DFT results

Q: What does r2SCAN give for an O atom (bonded to 1 Ga and 2 Zn; 3.87 Å from the defect) at an O vacancy holding one H (charge -1; as H on metal; the missing O was bonded to 2 Ga and 1 Zn; nearest metals Ga at 1.4 Å, Ga at 2.0 Å, Zn at 2.0 Å, Ga at 3.3 Å and Ga at 3.5 Å) in amorphous Ga-Zn-O with Ga:Zn = 1:1 (remark: not checked against measurements; a learned potential made the glass; metals trap two of the electrons; includes a lasting rearrangement of the glass; without the cell's charged background, about 0.2 eV higher per unit of positive charge; with the core hole its sign may differ)?
A: The initial-state contribution to the O 1s binding energy shift from the average over O atoms in the defect-free film is -0.55 eV and the O 1s binding energy shift in the initial-state approximation, relative to the same atom without the defect is -0.04 eV.

Task: estimate the r2SCAN result for an O atom (bonded to 3 In and 1 Zn; 3.76 Å from the defect) at interstitial H (charge -1; as a hydroxyl; nearest metals In at 2.6 Å, In at 2.7 Å, Ga at 2.7 Å, In at 2.8 Å and In at 3.0 Å) in amorphous In-Ga-Zn oxide (In:Ga:Zn = 2:1:2) (remark: not checked against measurements; a learned potential made the glass; it may ionize in a larger cell; metals trap two of the electrons, and in HSE06 such forms are almost never as stable as charge +1; includes a lasting rearrangement of the glass; without the cell's charged background, about 0.2 eV higher per unit of positive charge; with the core hole its sign may differ).
Answer: initial-state contribution to the O 1s binding energy shift from the average over O atoms in the defect-free film -0.03 eV and O 1s binding energy shift in the initial-state approximation, relative to the same atom without the defect 0.12 eV